When a Zn atom (in Cl3HfOZn; bonded to O, and to O of the surface) of the adsorbed product of the step Zn-O-H* + HfCl4 → Zn-O-HfCl3* + HCl (earlier: ZnMe2 binds at O-H and loses Me as CH4, then H2O replaces the grafted group's Me with OH, releasing CH4) on (101) surface of α-cristobalite SiO₂ with a single-silanol density of 4.9 nm⁻² (coverage 0.61 per nm²) is calculated with r2SCAN+rVV10 (remark: the product may have lower forms), the d_Zn-O is 1.82 Å, the length of the Zn-O bond to the substrate is 1.80 Å and the height relative to the topmost heavy atom of the surface before adsorption is 0.4 Å.
When a surface Zn atom (bonded to 3 O, and to C of the adsorbate; 1.1 Å below the adsorbate-free surface's top heavy atom) beside reacted GaMe3 (split into C2H6Ga (on O) and CH3 (on Zn)) on hydroxylated wurtzite ZnO(0001), with 5.6 bridging OH per nm² (coverage 0.92 per nm²) is calculated with r2SCAN+rVV10 (remark: the slab has an unscreened polarization field; other products may be lower), the d_Zn-O is 2.02 Å and the Zn(surface)-C(adsorbate) bond distance is 2.01 Å.